With r²SCAN+rVV10 with HSE06 band edges, we obtain for an aluminum interstitial (Alᵢ) in rhombohedral molybdenum disulfide (under the most favourable growth conditions for the dopant, Δμ_Al = -1.21 eV relative to the elemental phase) (remark: a lower state may be missing; not checked against measurements) a formation energy with Fermi level at valence band top (charge +2) of 1.23 eV, a formation energy with Fermi level at valence band top (charge +1) of 1.75 eV and a formation energy with Fermi level in mid gap of 2.46 eV.
Calculations on a chromium interstitial (Crᵢ) in zinc-blende GeSi (space group F4̄3m) (under the most favourable growth conditions for the dopant, Δμ_Cr = -0.79 eV relative to the elemental phase) with r²SCAN with HSE06 band edges (remark: a lower state may be missing; the defect may not keep this charge in a larger cell; not checked against measurements) yield a formation energy with Fermi level at valence band top (charge +2) of 2.51 eV and a formation energy with Fermi level at valence band top (charge -2) of 6.15 eV.
With r²SCAN+rVV10 with HSE06 band edges + a hydrogenic model with r²SCAN's band mass, we obtain for a sodium interstitial (Naᵢ) in alpha-tin monoxide (under the most favourable growth conditions for the dopant, Δμ_Na = -1.54 eV relative to the elemental phase) (remark: an unsure finite-size correction; a lower state may be missing; not checked against measurements) a formation energy with Fermi level at valence band top (charge 0) of 2.63 eV.
Calculations on lanthanum on the niobium site (La_Nb) in ferroelectric lithium niobate (at the chemical-potential limit giving the lowest formation energy, Δμ(La) = -8.41 eV, Δμ(Nb) = -7.72 eV (elemental references)) with r²SCAN with HSE06 band edges (remark: not converged with the cell's size; not checked against measurements) yield a formation energy with Fermi level at valence band top (charge +3) of 0.83 eV, a formation energy with Fermi level at valence band top (charge +2) of 1.73 eV, a formation energy with Fermi level at valence band top (charge +1) of 3.40 eV, a formation energy with Fermi level at valence band top (charge 0) of 5.18 eV, a formation energy with Fermi level at valence band top (charge -1) of 6.50 eV and a formation energy with Fermi level at valence band top (charge -2) of 7.97 eV.
Calculations on silicon on the germanium site (Si_Ge) in α-quartz germanium dioxide (space group P3₁21) (at the chemical-potential limit giving the lowest formation energy, Δμ(Si) = -3.78 eV, Δμ(Ge) = 0 eV (elemental references)) with r²SCAN with HSE06 band edges (remark: not checked against measurements) yield a formation energy with Fermi level at valence band top (charge 0) of 0.09 eV and a formation energy with Fermi level in mid gap of 0.09 eV.
Calculations on rhodium on the tantalum site (Rh_Ta) in B-tantalum pentoxide (at the chemical-potential limit giving the lowest formation energy, Δμ(Rh) = -0.72 eV, Δμ(Ta) = -8.07 eV (elemental references)) with r²SCAN with HSE06 band edges (remark: not checked against measurements) yield a formation energy with Fermi level at valence band top (charge -3) of 10.48 eV and a formation energy with Fermi level in mid gap of 1.42 eV.
With r²SCAN with HSE06 band edges, we obtain for a silicon interstitial (Siᵢ) in t-zirconia (under the most favourable growth conditions for the dopant, Δμ_Si = -0.1 eV relative to the elemental phase) (remark: a lower state may be missing; not checked against measurements) a formation energy with Fermi level at valence band top (charge +3) of -7.02 eV, a formation energy with Fermi level at valence band top (charge +2) of -2.71 eV and a formation energy with Fermi level at valence band top (charge +1) of 1.89 eV.
Calculations on interstitial N in HfZrO4 (space group P21) (an ordered alloy, in the growth that favours it most, with chemical potentials relative to the elements of -1.03 eV for N) with r²SCAN with HSE06 band edges (remark: a lower state may be missing; not checked against measurements) yield a formation energy with Fermi level at valence band top (charge +3) of 0.80 eV, a formation energy with Fermi level at valence band top (charge +2) of 2.28 eV, a formation energy with Fermi level at valence band top (charge +1) of 3.60 eV, a formation energy with Fermi level at valence band top (charge 0) of 5.55 eV, a formation energy with Fermi level at valence band top (charge -1) of 8.34 eV and a formation energy with Fermi level at valence band top (charge -2) of 12.10 eV.